r2SCAN gives aluminum-doped 4H-SiC with a doping concentration of 10^20 cm⁻³, grown at 2175 °C, an anion share of 1 and a hydrogen pressure of 10^−3.5 bar (remark: hydrogen from H2 or its compound with the anion, whichever gives it the lower chemical potential) a log₁₀ of the hole density in cm⁻³ of 19.40, an acceptor level EA of 0.160 eV, a log10(compensating charge concentration [cm^-3]) of 15.14 and a supersaturation (μ − μ_sat) of -0.661 eV.